The (102) face of MnSbO(BO3) (space group Pnma, #62) was studied in r²SCAN+U, where its surface energy per unit area equals 0.62 J/m^2.
Cs5CI4 (space group P-1, #2) was studied in DFT (r2SCAN), where its modulus of rigidity equals 6 GPa and its elastic modulus (E) equals 14 GPa.